Calculated properties

## bare m-ZrO2(-111), band of the skeletal bend at N bonded to two C and two Zr (mixed with the rock of CH3 bonded to N; the higher in wavenumber of 2 such; one mode per cell) at the reacting site after the step SiMe3(NMe2) → SiMe3* + NMe2*, 1.3 nm² cell
rev-vdW-DF2 results
remark: not checked against measurements; the product may have lower forms
IR band intensity per simulation cell (electric field along the surface normal): 2.6 km/mol